Computed values

clean (111) facet of Cu, bis(hexafluoroacetylacetonato)copper adsorbed on a full inhibitor layer of aniline (bound by aniline → C6H6N* + ½ H2; 5.4 per nm²), 1.48 nm² surface unit cell
functional: rev-vdW-DF2//r2SCAN+rVV10
remark: not checked against measurements; crowded by its periodic images
molecular adsorption energy (negative if bound): -0.99 eV

bare TiN(100) slab, bis(ethylcyclopentadienyl)ruthenium adsorbed on a full inhibitor layer of 2,2,6,6-tetramethyl-3,5-heptanedione (enol) (bound by Hthd → C11H19O2* + ½ H2; 1.7 per nm²), less one molecule per cell,, 1.78 nm² surface unit cell
functional: r2SCAN+rVV10
remark: not checked against measurements
molecular adsorption energy (negative if bound): -1.40 eV